r²SCAN run on MnAu2Zn [Fm-3m] finished: magnetic moment per atom = 1.06 Bohr magnetons per atom; vs measured: MnAu2Zn (B2, Pm-3m): saturation moment per atom = 1.15 μB
rev-vdW-DF2 run on trigonal Si4CGe3 [P3m1], (11-20) surface, film thickness 7.4 Å finished: calculated electronic band gap = 0.52 eV
PET-OMat-S (machine-learned potential) run on rhombohedral Ba4Pd4Li3AgZn4 [R3m] finished: volume = 25.3 Å³/atom
r²SCAN run on bromellite (BeO), substitutional P on the O site, P doping level: 4.17% finished: calculated maximum bandgap in the neighbourhood of the Fermi energy = 5.272 eV, calculated energy gap between occupied and unoccupied states = 0.000 eV; vs measured: undoped BeO (wurtzite, P63mc): band gap = 10.59 eV
r²SCAN run on rhombohedral Pd7Ag6 [R-3m], (10-11) surface, film thickness 4.4 Å finished: DOS within ~0.2 eV of E_F = 0.849 states/eV per atom
BLYP run on tetragonal W3Si4 [I4/mmm], (100) surface, film thickness 6.3 Å (remark: doubtful: it includes the strain energy of another functional's geometry) finished: surface energy γ = 2.12 J/m²
MACE-MPA-0 (machine-learned potential) run on tetragonal Y5SiSe4 [I4/m] finished: G_VRH = 42.93 GPa, VRH Young's modulus = 107.1 GPa, elastic stiffness c11 = 142.6 GPa, elastic stiffness c12 = 37.28 GPa, elastic stiffness c13 = 21.35 GPa, elastic stiffness c33 = 192.1 GPa
TASK run on Au2Cu3Al2, (001) film, about 13 Å thick (on the ordered crystal's own axes), with In for the outermost Al finished: workfunction = 4.11 eV
r²SCAN run on rhombohedral BSiPN4 [R3], neutral P vacancy, vs. pure elements, 49 atoms/cell finished: formation enthalpy = 8.57 eV
r²SCAN run on ZrCoPt2, thin (100)-oriented layer, ~8 Å thick ({110} of the parent tetragonal lattice), outermost Co replaced by Fe finished: workfunction = 4.24 eV
r²SCAN run on rhombohedral TiSiC2 [R3m], substitutional Hf on the Ti site (site 2 of 2), site fraction 1/8 finished: calculated maximum bandgap in the neighbourhood of the Fermi energy = 1.262 eV, calculated energy gap between occupied and unoccupied states = 1.262 eV
r2SCAN+SOC run on cubic TiPtCuAl [F-43m], neutral Al on the Pt site, vs. pure elements, 32 atoms/cell (remark: doubtful: it includes the strain energy of another functional's geometry) finished: formation enthalpy = 2.45 eV
r²SCAN run on rhombohedral InBP2 [R3m], substitutional Ga on the In site (site 2 of 2), site fraction 1/8 finished: cell length a = 3.657 Å, c lattice constant = 37.22 Å, average bond length at the dopant site (4 nearest neighbors) = 2.319 Å, ΔV/V (per-atom volumes) = -1.685 %
PBEsol run on InAl2NAs2 [P3m1], (11-20) surface, 9.6 Å film finished: calculated minimum direct band gap = 0.584 eV
r2SCAN+rVV10 run on orthorhombic In4Ga2PAs5 [Pmm2] finished: calculated maximum bandgap in the neighbourhood of the Fermi energy = 0.376 eV, calculated energy gap between occupied and unoccupied states = 0.376 eV
TM run on triclinic In5Ga2As7 [P1], neutral Ga on the In site (site 5 of 5), vs. pure elements, 28 atoms/cell (remark: doubtful: it includes the strain energy of another functional's geometry) finished: formation enthalpy = -0.14 eV
WC run on rhombohedral W3Mo2 [R-3m], (0001) surface, film thickness 13.6 Å (remark: doubtful: it includes the strain energy of another functional's geometry) finished: surface energy γ = 3.87 J/m²
DD-RSH-CAM run on BaCaHf2O6 [Imm2], N substituting for O (site 2 of 3), 1 in 18 (remark: doubtful) finished: calculated maximum bandgap in the neighbourhood of the Fermi energy = 3.558 eV
HISS run on RuNiCuAl2 [I4mm], (110) surface, 8.4 Å film finished: calculated electronic band gap = 0.00 eV
LAK run on SnGeSi6 [Pmm2], neutral Sn vacancy, 32-atom cell finished: maximum site-projected spin moment = 0.012 Bohr magnetons
r²SCAN run on MgV2O4 [R3m], Au substituting for Mg (4-fold site), 1 in 4 finished: substitutional energy = 6.43 eV
HSE06 run on tetragonal MgCd4S5 [I-4m2], substitutional P on the S site (site 2 of 3), site fraction 1/15 finished: calculated maximum bandgap in the neighbourhood of the Fermi energy = 2.057 eV, calculated energy gap between occupied and unoccupied states = 0.000 eV
PBEsol run on monoclinic Pd2Ag5 [C2/c], (001) surface, film thickness 3.7 Å finished: workfunction = 4.38 eV
HSE06 run on monoclinic Sc4PAsSb2 [P2/m], substitutional Se on the As site, site fraction 1/4 (remark: doubtful: it includes the strain energy of another functional's geometry) finished: substitutional energy = -0.72 eV